Computed values

Task: estimate the r2SCAN+rVV10 result for 3-hexyne adsorbed on clean (110) facet of Mo (1.12 nm² supercell).
Answer: shortest distance from the molecule's C to the surface's Mo 2.14 Å, elongation of the molecule's most stretched C-C bond on adsorption 17 % and net Bader charge of the adsorbed molecule -1.14 e